{"compound": "NaCuZnF₆", "space_group": "R3̄, rhombohedral", "method": "r2SCAN meta-GGA", "highest magnetic moment on any atom [μB]": 1.21, "magnetisation μ0M [T]": 0.00, "energy by which FM order is favored over the best competing order [meV per magnetic atom]": -17}
{"compound": "TlFeSbCl₆", "space_group": "P1̄, triclinic", "method": "r²SCAN+rVV10", "remark": "the magnetic order is undecided", "highest magnetic moment on any atom [μB]": 3.58, "magnetisation μ0M [T]": 0.18, "energy by which FM order is favored over the best competing order [meV per magnetic atom]": 0.0}